| compound | system | functional | remark | result |
|---|---|---|---|---|
| reconstructed amorphous InGaZnO4 with OH, then OH replaced by F at 1.7 per nm² | recoil ejection of F from the surface, kick along the outward normal to the F atom, which has 1 F-In bond to the surface and lies 0.55 Å below the highest atom, 1.16 nm² cell at 0 K | r²SCAN | not checked against measurements; a learned potential made the glass | vertical dissociation energy for removing a neutral fluorine atom at fixed geometry 5.20 eV |
| aminated m-HfO2(001) holding bridging NH2 and bridging OH at 3.8 and 3.8 per nm² respectively | recoil ejection of Hf from the surface, kick along the outward normal to the Hf atom, which has 5 Hf-O and 1 Hf-N bonds to the surface and lies 2.15 Å below the highest atom, 1.06 nm² cell at 0 K | PBEsol on r2SCAN geometries | not checked against measurements | vertical dissociation energy for removing a neutral hafnium atom at fixed geometry 23.75 eV |
| H-passivated Si(111) (one H per top-layer Si) | recoil ejection of H from the surface, kick 25° from the outward normal at a random open azimuth to the H atom, which has 1 H-Si bond to the surface and is outermost, 1.15 nm² cell at 0 K | r²SCAN | this method missed its lab check on differences between elements' cohesive energies | vertical dissociation energy for removing a neutral hydrogen atom at fixed geometry 3.51 eV |
| H-capped Si0.5Ge0.5(100)-(2×1) surface (one H per dimer atom) in which 3.3 H per nm² have been exchanged for Cl | recoil ejection of SiCl from the surface, kick along the outward normal to the group SiCl as a whole, which has 2 Si-Si and 1 Si-Ge bonds to the surface and whose Si lies 2.00 Å below the highest atom, 1.22 nm² cell at 0 K | RPBE on r2SCAN geometries | not checked against measurements | frozen-geometry removal energy E_rem of neutral SiCl 5.44 eV |